Computed values

r2SCAN run on AuNpN (P4/nmm) finished: real part of the dielectric constant at a wavelength of 633 nm = 2.1, ε″(633 nm) = 18
r2SCAN+rVV10 run on SrPtBi₃ (Pmn2₁) finished: main component V_zz of the EFG tensor at Sr = -4.69 ×10²¹ V/m², η of the EFG at Sr = 0.71, Sr quadrupolar coupling magnitude = 34.6 MHz, highest pure quadrupole resonance frequency of strontium = 5.52 MHz
r2SCAN run on BaSc(BO₃)₂ (R-3) finished: volume per atom = 13.1 Å^3/atom
r2SCAN run on Sc₈C₃Se₂ (C2/m) finished: formation enthalpy = -0.95 eV atom⁻¹
r2SCAN+rVV10 run on BaCaAuTe₃ (Cmcm) finished: Bader partial charge averaged over Ba sites = 1.40 e, Bader partial charge averaged over Ca sites = 1.45 e, Bader partial charge averaged over Au sites = -0.39 e, Bader partial charge averaged over Te sites = -0.82 e
r2SCAN run on Sr₂IrInN (P4/mmm) finished: In quadrupolar coupling magnitude = 69.9 MHz, highest pure quadrupole resonance frequency of indium = 11.6 MHz, main component V_zz of the EFG tensor at N = -4.60 ×10²¹ V/m², η of the EFG at N = 0.00, N quadrupolar coupling magnitude = 2.28 MHz, highest pure quadrupole resonance frequency of nitrogen = 1.71 MHz
r2SCAN run on Ra₂EuTeO₆ (Fm-3m) finished: 5p-projected electron count per Te site in the occupied bands = 1.3, tellurium 5p band centre (filled states only, Fermi level at zero) = -8.29 eV, 2p-projected electron count per O site in the occupied bands = 4.9, oxygen 2p band centre (filled states only, Fermi level at zero) = -5.31 eV
r2SCAN run on SrCuPaS₄ (P2₁/m) finished: DOS effective mass m_d* of the conduction band = 15 mₑ, CB effective density of states at room temperature = 1.5e+21 cm⁻³, CB1–CB2 separation = 0.00 eV, hole mass = 0.72 mₑ, hole density-of-states effective mass = 2.2 mₑ, effective density of states for holes at room temperature = 8.4e+19 cm⁻³
r2SCAN run on Zr₂Al₄C₅ (R-3m) finished: elastic stiffness constant C11 = 390 GPa, elastic stiffness constant C12 = 123 GPa, elastic stiffness constant C13 = 80.1 GPa, elastic stiffness constant C33 = 396 GPa, elastic stiffness constant C44 = 132 GPa, elastic stiffness constant C14 = 7.1 GPa
r2SCAN run on Mg₆Ag₅Ge (P2/m) finished: 4d-projected electron count per Ag site in the occupied bands = 9.9, silver 4d band centre (filled states only, Fermi level at zero) = -5.48 eV, 4s-projected electron count per Ge site in the occupied bands = 1.8, germanium 4s band centre (filled states only, Fermi level at zero) = -8.53 eV, 4p-projected electron count per Ge site in the occupied bands = 4.1, germanium 4p band centre (filled states only, Fermi level at zero) = -2.98 eV
r2SCAN run on CoPt4Be (P4/mmm) finished: volume-normalized absorption cross section of a small nanosphere in water (400–700 nm) = 14 μm²/μm³, volume-normalized absorption cross section of a small nanosphere in water (700–1350 nm) = 3.3 μm²/μm³
r2SCAN run on YSeS (P2₁/c) finished: Bader partial charge averaged over Y sites = 2.01 e, Bader partial charge averaged over Se sites = -0.64 e, Bader partial charge averaged over S sites = -1.37 e
r2SCAN run on Ba₂CuGaS₄ (P2₁/m) finished: average atomic basin volume of barium from Bader analysis = 26.0 Å^3, average atomic basin volume of copper from Bader analysis = 14.7 Å^3, average atomic basin volume of gallium from Bader analysis = 12.6 Å^3, average atomic basin volume of sulfur from Bader analysis = 28.9 Å^3
r2SCAN+U shifted to the HSE06 gap run on KCo(SO₄)₂ (P-1) finished: calculated absorption onset energy minus bandgap = 0.03 eV, photon energy at which the direct absorption coefficient reaches 10 μm⁻¹ = 2.85 eV, α_dir(589 nm) = 0.00 per μm, ideal solar cell efficiency for a 0.5 μm thick absorber with direct absorption only = 8.1 %
r2SCAN shifted to the HSE06 gap run on Sn₄GeS₅ (I4) finished: calculated absorption onset energy minus bandgap = 0.03 eV, photon energy at which the direct absorption coefficient reaches 10 μm⁻¹ = 1.05 eV, α_dir(589 nm) = 46 per μm, ideal solar cell efficiency for a 0.5 μm thick absorber with direct absorption only = 23.0 %
r2SCAN run on YNiBN (P4/nmm) finished: (ρλ)_max (worst transport axis) = 14.1 ×10⁻¹⁶ Ω m²
r2SCAN run on K₂RuO₃(OH)₂ (P2₁2₁2₁) finished: Pugh's ratio B/G = 2.23, longitudinal speed of sound = 3.98 km s⁻¹, transverse elastic wave velocity v_t = 2.11 km s⁻¹, Debye sound velocity v_D = 2.36 km s⁻¹, characteristic Debye temperature Θ = 291 K, theoretical minimum κ_L = 0.79 W/m·K
r2SCAN run on Y₂RuCu (P4/mmm) finished: wavelength at the reflectance minimum = 390 nm, dip reflectance = 34 %
r2SCAN run on BaPdZnIn (R3m) finished: 5p-projected electron count per Ba site in the occupied bands = 6.0, barium 5p band centre (filled states only, Fermi level at zero) = -14.04 eV, 4d-projected electron count per Pd site in the occupied bands = 9.5, palladium 4d band centre (filled states only, Fermi level at zero) = -2.90 eV, 3d-projected electron count per Zn site in the occupied bands = 10, zinc 3d band centre (filled states only, Fermi level at zero) = -7.32 eV
r2SCAN run on Ag₂Au₅Ge₂ (P-1) finished: Bader partial charge averaged over Ag sites = 0.22 e, Bader partial charge averaged over Au sites = -0.27 e, Bader partial charge averaged over Ge sites = 0.46 e
r2SCAN run on PtAu₄ (Cmmm) finished: intensity reflection coefficient at 450 nm = 52 %, intensity reflection coefficient at 550 nm = 57 %, intensity reflection coefficient at 633 nm = 61 %, intensity reflection coefficient at 650 nm = 62 %
r2SCAN+rVV10 run on K₂Ce₂TiS₆ (C2/m) finished: shortest Ti–S distance = 2.48 Å, shortest Ce–S distance = 2.81 Å, shortest K–S distance = 3.14 Å
HSE06 run on C₃₆H₃₀Cl₄O₂P₂Ti (P-1) finished: calculated band gap = 3.63 eV
r2SCAN+rVV10 run on Pb₄Bi₂Te₇ (R-3m) finished: distance to the convex hull = 6 meV atom⁻¹, E_coh per atom = 3.09 eV atom⁻¹, volumetric mass density = 7.92 g cm⁻³, ΔE_f with SOC = -0.315 eV atom⁻¹